DFT results

When tetragonal PdAgZn₂ (space group P4/mmm) is calculated with r2SCAN meta-GGA, the shear modulus is 26.9 GPa, the Young's modulus is 75.4 GPa, the Poisson ratio is 0.40, the density is 9.71 g/cm³, the hydrostatic bulk modulus is 127 GPa and the universal anisotropy index is 15.
We ran r2SCAN meta-GGA on Ti2AuAl3 (space group R-3m) and found that its colour CIELAB (L*) is 77, its colour CIELAB (a*) is 0.00, its colour CIELAB (b*) is 9 and its colour CIELAB (C*) is 9.
When tetragonal Fe₂PtGe (space group P4/mmm) is calculated with r2SCAN meta-GGA, the mean Bader charge (Fe) is 0.51 e, the mean Bader charge (Pt) is -1.13 e and the mean Bader charge (Ge) is 0.11 e.
When trigonal KLiCeBr₆ (space group P3̄1c) is calculated with r²SCAN+rVV10 shifted to the HSE06 gap, the refractive index at long wavelengths is 1.87, the electronic permittivity is 3.51, the refractive index at 589 nm is 2.00, the birefringence at long wavelengths is 0.032, the birefringence at 589 nm is 0.048 and the onset of direct absorption at 1 per μm is 2.82 eV.
When rhombohedral CsOsCl₆ (space group R3̄m) is calculated with r²SCAN+rVV10, the field gradient Vzz (Cs) is -2.74 ×10²¹ V/m², the field gradient's asymmetry (Cs) is 0.00, the quadrupole coupling size (Cs) is 0.227 MHz, the highest NQR line (Cs) is 0.049 MHz, the field gradient Vzz (Cl) is 19.1 ×10²¹ V/m² and the field gradient's asymmetry (Cl) is 0.07.
When tetragonal FrRb₂SiF₇ (space group P4/mbm) is calculated with r2SCAN meta-GGA, the mean Bader basin volume (Fr) is 36.8 Å³, the mean Bader basin volume (Rb) is 25.2 Å³, the mean Bader basin volume (Si) is 2.3 Å³ and the mean Bader basin volume (F) is 14.9 Å³.
When ZnGaAl2 (space group P63/mmc) is calculated with r2SCAN meta-GGA, the absorption of a small sphere in water (400 to 700 nm) is 2.6 μm²/μm³ and the absorption of a small sphere in water (700 to 1350 nm) is 0.71 μm²/μm³.
When LaHfZrN3 (space group P21/m) is calculated with r2SCAN meta-GGA, the interband ε2 (0.5 eV) is 34, the interband ε2 (0.75 eV) is 29, the interband ε2 (1 eV) is 19, the interband ε2 (1.25 eV) is 17, the interband ε2 (1.5 eV) is 13 and the interband ε2 (2 eV) is 5.1.